Sm$_2$MgPdO$_6$ (P2$_1$/c) by PBEsol -> ΔE(f → empty bands) in the Hubbard-I limit 6.4 eV